O vacancy near the interface of orthorhombic Hf<sub>0.5</sub>Zr<sub>0.5</sub>O<sub>2</sub>(100) on amorphous Al<sub>2</sub>O<sub>3</sub>, 0.0 Å from interface 1 on the amorphous Al<sub>2</sub>O<sub>3</sub> side; r2SCAN (remark: one site in one model; one charge is only metastable; the glass itself may hold the carrier; a lower electronic state wasn't relaxed; the same calculation in HSE06 missed its lab check); trap energy above the o-Hf<sub>0.5</sub>Zr<sub>0.5</sub>O<sub>2</sub> valence band maximum, -1/-2 transition: 4.91 eV